| crystal | symmetry | system | method | electronic DOS in a window of about ±0.4 eV centered on the Fermi energy [states/eV per atom] |
|---|---|---|---|---|
| rhombohedral V3C2 | R-3c | neutral H_i defect, supercell size: 40 atoms | mBEEF | 0.538 |